We ran rSCAN on a sheet of ZnIn2S4 (remark: doubtful) and found that its electron affinity is 6.60 eV. When a (0001)-oriented surface of lutetium oxide in P-3m1 (16.9 Å film) is calculated with HSE06@PBE, the electron affinity is 2.09 eV. Experimentally, Lu2O3 (Ia-3) has an electron affinity of 2 eV.